Computed values

According to MS-PBEl, the (101) facet of tetragonal Ca2 La1 Mg3 in P4/mmm (11.1 Å thick layer) has a work function of 2.94 eV. At the DFT-PBEsol level, the (11-20) surface of HfTa2NbN4 in P3m1 (4.5 Å film) shows a work function of 4.07 eV.